Calculations on CrBrI2 [Amm2] with N12-SX (remark: not the ground state; doubtful: it includes the strain energy of another functional's geometry) yield a ΔE relative to Ama2 of -1.64 meV per atom.
Calculations on AlAgS2 [R3m, no. 160] with DFT-r2SCAN yield a ΔE relative to Ama2 of -21.83 meV per atom.